Computed values

Rb₂ThTe₃ [C2/m] was studied in r2SCAN+rVV10, where its closest Th–Te contact distance equals 3.16 angstrom and its closest Rb–Te contact distance equals 3.48 angstrom.
La₂Co₂GeSi [P4mm] was studied in r2SCAN, where its closest Co–Si contact distance equals 2.36 angstrom, its closest Co–Ge contact distance equals 2.43 angstrom and its closest La–Co contact distance equals 2.98 angstrom.
Within r2SCAN, ScVCu₄Zn₂ [P4/mmm] is found to have a closest Cu–Zn contact distance of 2.53 angstrom, a closest V–Cu contact distance of 2.53 angstrom and a closest Sc–Cu contact distance of 2.66 angstrom.
Within r2SCAN, Ca3ZnSi2 [Pnma] is found to have a closest Zn–Si contact distance of 2.50 angstrom, a closest Ca–Si contact distance of 2.99 angstrom and a closest Ca–Zn contact distance of 3.01 angstrom.
Within r2SCAN, Pd3Zn3Si [R-3m] is found to have a closest Pd–Si contact distance of 2.56 angstrom and a closest Pd–Zn contact distance of 2.56 angstrom.
Within r2SCAN, lithium indium double molybdate [C2/c] is found to have a closest Mo–O contact distance of 1.71 angstrom, a closest Li–O contact distance of 2.06 angstrom and a closest In–O contact distance of 2.10 angstrom.
Nb₁₂PtIn₃ [Pmmm] was studied in r2SCAN, where its first-neighbor distance r(Nb–Nb) equals 2.47 angstrom, its closest Nb–Pt contact distance equals 2.89 angstrom and its closest Nb–In contact distance equals 2.92 angstrom.
Within r2SCAN+U, MgMn₄Ta₄Nb₄O₂₄ [P2] is found to have a closest Nb–O contact distance of 1.80 angstrom, a closest Ta–O contact distance of 1.82 angstrom, a closest Mg–O contact distance of 2.02 angstrom and a closest Mn–O contact distance of 2.13 angstrom.
Within r2SCAN, AgZn₃ [P6̄m2] is found to have a first-neighbor distance r(Zn–Zn) of 2.67 angstrom and a closest Ag–Zn contact distance of 2.75 angstrom.
Hg₃HfS₂Cl₆ [P2₁/c] was studied in r2SCAN+rVV10, where its closest Hg–S contact distance equals 2.39 angstrom and its closest Hf–Cl contact distance equals 2.45 angstrom.
DyNi₄B [P6/mmm] was studied in r2SCAN, where its closest Ni–B contact distance equals 2.02 angstrom, its first-neighbor distance r(Ni–Ni) equals 2.46 angstrom, its closest Dy–B contact distance equals 2.85 angstrom and its closest Dy–Ni contact distance equals 2.85 angstrom.
Within r2SCAN, Pd₃CuGa [Cmcm] is found to have a closest Pd–Ga contact distance of 2.55 angstrom and a closest Pd–Cu contact distance of 2.56 angstrom.